Computed values

Task: estimate the optB88-vdW result for C10H8N2O2Te (P-1, No. 2) (remark: doubtful).
Answer: hole conductivity effective mass (directional harmonic mean) 1.929 m_0

Q: What does PET-MAD-S 1.6 (machine-learned potential) give for Rb2TaBr6 (Fm-3m, No. 225) (same cell size and shape as Cs2TaBr6)?
A: The K_0 is 9 GPa.